According to r2SCAN+U and HSE06, tetragonal CrGeNbO6 in P42nm has a largest squared electromechanical coupling factor for thickness-shear vibration of 4.1 %, a largest thin-film piezoelectric coefficient e_31,f of 1.15 C/m2 and a maximum energy harvesting figure of merit of 6.8 GPa.